First-principles data

Task: estimate the r2SCAN+rVV10 result for the reaction Zr-O + HBr → Zr-Br + H-O of one molecule with one Zr-O bond in ZrO2 in non-crystalline form (at one 1.96 Å bond picked for a low transition state, with the attacked Zr bonded to 6 O, and the leaving O to 2 Zr at an angle of 146° to the bond, in the product) (remark: a learned potential made the glass; other bonds change too).
Answer: Zr···O separation of the attacked centre and the leaving atom 2.70 angstrom, Zr–Br_mol distance at the attacked Zr 2.69 angstrom, interatomic distance between the reacting molecule's Br and the migrating H 2.47 angstrom and distance between the leaving O and the transferred H 0.98 angstrom